Calculated properties

Calculations on the neutral Cd vacancy (site 2 of 6) in Cd6SeTe5 (P3m1) (36-atom cell) with LDA (remark: doubtful) yield a net μ_spin per cell of 0.137 μB and a maximum local spin moment of 0.015 μB.

Calculations on the (100) surface plane of cadmium zinc sulfide Cd2Zn3S5 (C2) (17.6 Å film) with HSE yield a calculated lowest direct bandgap of 2.136 eV.

With LDA, we obtain for HfPtS3Se (Pm) (remark: doubtful) a reciprocal of the direction-averaged inverse hole effective mass of 1.102 m_0.

With r²SCAN, we obtain for the (001) surface plane of zirconium niobium nickel silicide ZrNbNiSi2 (C2/m) (8.2 Å film) a mean NN distance of 2.425 Å, a distance between the top and bottom atomic planes of the slab of 6.257 Å and a closest atom–atom distance of 2.237 Å.

Calculations on the (001) surface plane of scandium tantalum niobium germanide Sc2TaNbGe2 (P-4m2) (7.4 Å film) with MACE-MPA-0 (machine-learned potential) yield an E_surf of 1.09 J m⁻².

With r²SCAN, we obtain for intermetallic ZrRhCuZn (F222) a density of electronic states g(E) within roughly 0.4 eV on either side of the Fermi level of 0.545 states/eV per atom.

Calculations on a neutral Mo-on-Nb antisite in Nb2Mo3Si10 (Fmmm) (45-atom cell) with r²SCAN yield a density of electronic states g(E) within roughly 0.4 eV on either side of the Fermi level of 0.232 states/eV per atom.

Calculations on a neutral Al-on-As antisite (site 3 of 3) in indium aluminum arsenide InAl5As6 (P1) (36-atom cell) with r²SCAN+D3(BJ) yield a net μ_spin per cell of 2 μB and a maximum local spin moment of 0.336 μB.

Calculations on intermetallic Fe4Co(010) surface (Fmmm) (4.0 Å film) with r²SCAN yield an E_surf of 2.54 J m⁻².

With PBEsol+DMFT, we obtain for TiTaCN (R3m) a calculated band gap of 0.00 eV.

Calculations on a Bi dopant on a Pb site in sodium lead iridium hydride NaPbIrH6 (F-43m) (1 in 4) with r²SCAN yield a lattice parameter a of 7.405 Å, a ⟨dNN⟩ (dopant site, 12-fold coordination) of 2.591 Å and a relative variation of the volume per atom of -1.056 %.

With GGA-PBEsol, we obtain for the neutral Ca vacancy in intermetallic Ca2Cu3Ga (P63/mmc) (36-atom cell, from the pure elements) a formation energy of 1.33 eV.